Compound; Case; Functional; Remark; Result
antiperovskite Y3TlC; substitutional Ge on the Tl site (Ge_Tl), on 1 of 8 sublattice sites; DFT-PBEsol; doubtful; "M_tot per cell 0.422 Bohr magnetons; max. atomic spin moment m_s 0.018 Bohr magnetons"
PdAg3; (100) thin film, film thickness ~10 Å; DFT-PBEsol; -; vacuum work function 4.6 eV